The reaction SiCl2(g) + Cl* → SiCl3* (insertion in a surface bond) at a surface Si atom on chlorine-covered silicon (111) surface (1.15 nm² supercell) was studied in transition-state theory on RPBE//r2SCAN+rVV10 (remark: not checked against measurements), where its log10 of the rate of crossing the barrier in s⁻¹ (from the gas at 1 Torr, per free site, 400 °C) equals -12.7, its log10 of the rate of crossing the barrier in s⁻¹ (from the gas at 1 Torr, per free site, 600 °C) equals -9.6, its log10 of the rate of crossing the barrier in s⁻¹ (from the gas at 1 Torr, per free site, 800 °C) equals -7.6 and its log10 of the rate of crossing the barrier in s⁻¹ (from the gas at 1 Torr, per free site, 1000 °C) equals -6.2.

Within transition-state theory on HSE06-D3(BJ)//r2SCAN+rVV10, the reaction O-SiH3* + H2O2 → O-SiH2(OOH)* + H2 (co-reactant's ligand exchange; following O-H* + SiH3(NiPr2) → O-SiH3* + HNiPr2; the grafted Si is bonded to one O of the surface) on low-cristobalite SiO2(101) with 4.9 single silanol groups per square nanometre (1.63 nm² supercell) (remark: r2SCAN+rVV10 missed its lab check on barriers; a lower path may exist) is found to have a log10 of the rate of crossing the barrier in s⁻¹ (from the gas at 1 Torr, per free site, 100 °C) of -8.3, a log10 of the rate of crossing the barrier in s⁻¹ (from the gas at 1 Torr, per free site, 200 °C) of -6.6, a log10 of the rate of crossing the barrier in s⁻¹ (from the gas at 1 Torr, per free site, 300 °C) of -5.6, a log10 of the rate of crossing the barrier in s⁻¹ (from the gas at 1 Torr, per free site, 400 °C) of -4.8, a log10 of the rate constant of crossing the barrier in s⁻¹ (from the adsorbed state, 100 °C) of -5.4 and a log10 of the rate constant of crossing the barrier in s⁻¹ (from the adsorbed state, 200 °C) of -2.0.

Within transition-state theory on r2SCAN+rVV10, the reaction SiH3(g) + H* → SiH4(g) (abstraction by a radical) at a surface Ge atom next to Ge on H/Si(001)-(2×1) (2.36 nm² supercell) (remark: this method missed its lab check on barriers) is found to have a log10 of the rate of crossing the barrier in s⁻¹ (from the gas at 1 Torr, per free site, 400 °C) of 3.6, a log10 of the rate of crossing the barrier in s⁻¹ (from the gas at 1 Torr, per free site, 600 °C) of 3.7, a log10 of the rate of crossing the barrier in s⁻¹ (from the gas at 1 Torr, per free site, 800 °C) of 3.8 and a log10 of the rate of crossing the barrier in s⁻¹ (from the gas at 1 Torr, per free site, 1000 °C) of 3.9.

The reaction BH3(g) + H* → BH2* + H2(g) (exchange with a surface group; the two bonds swap partners) at a surface Si atom on H-covered Si(001)-2×1, with one C atom just under the site (2.36 nm² cell) was studied in transition-state theory on RPBE//r2SCAN+rVV10 (remark: not checked against measurements; a barrierless path may exist; a higher saddle may lie on the way; the saddle covers only a later part of the step; the saddle may be that of another motion), where its log10 of the rate of crossing the barrier in s⁻¹ (from the gas at 1 Torr, per free site, 400 °C) equals 3.3 and its log10 of the rate of crossing the barrier in s⁻¹ (from the gas at 1 Torr, per free site, 600 °C) equals 3.9.

Within transition-state theory on HSE06-D3(BJ)//r2SCAN+rVV10 with a ωB97M-V cluster correction, the reaction SnCl2(g) + H* → SnHCl2* (insertion in a surface bond) at a surface Ge atom on hydrogen-covered germanium (110) surface (1.36 nm² supercell) (remark: not checked against measurements) is found to have a log10 of the rate of crossing the barrier in s⁻¹ (from the gas at 1 Torr, per free site, 300 °C) of -7.0, a log10 of the rate of crossing the barrier in s⁻¹ (from the gas at 1 Torr, per free site, 400 °C) of -5.7, a log10 of the rate of crossing the barrier in s⁻¹ (from the gas at 1 Torr, per free site, 500 °C) of -4.8, a log10 of the rate constant of crossing the barrier in s⁻¹ (from the adsorbed state, 300 °C) of -1.0, a log10 of the rate constant of crossing the barrier in s⁻¹ (from the adsorbed state, 400 °C) of 1.0 and a log10 of the rate constant of crossing the barrier in s⁻¹ (from the adsorbed state, 500 °C) of 2.5.